Task: estimate the DFT-HSE06 result for BaAs₂ (C2/c).
Answer: Hill shear modulus 8.45 GPa, VRH-averaged elastic modulus E 23.87 GPa, isotropic Poisson ratio (VRH) 0.412, v_L (polycrystal) 3.193 km/s, shear sound speed (polycrystalline) 1.233 km/s and Θ_D (elastic) 136.1 K

Q: What does DFT-HSE06 give for Ti₂PtRe (P4/mmm) (remark: doubtful: it includes the strain energy of another functional's geometry)?
A: The enthalpy of formation is -0.84 eV atom⁻¹.

Task: estimate the DSH+SOC result for La₄S₂TeSeH₄ (C2/m) (+1.5% biaxial strain in the (010) plane, other dimensions held).
Answer: computed minimum direct band gap 2.972 eV

Q: What does DFT-HSE06 give for TiSi₃C₄ (P3m1) (+2.4% uniaxial strain along [0001], other dimensions held)?
A: The computed band gap is 1.48 eV.

Q: What does DFT-PBEsol give for TaTiSi₂C₄ (P3m1)?
A: The volume per atom is 11.9 Å³/atom.

Q: What does DFT-r2SCAN give for KLiCdS2 (I-4m2)?
A: The hole conductivity effective mass (directional harmonic mean) is 0.848 m_0.

Task: estimate the DFT-r2SCAN result for Ga₂AlPAs₂ (Cm).
Answer: enthalpy of formation -0.53 eV atom⁻¹

Task: estimate the DFT-PBEsol result for LiAgPtSn (F-43m).
Answer: enthalpy of formation -0.44 eV atom⁻¹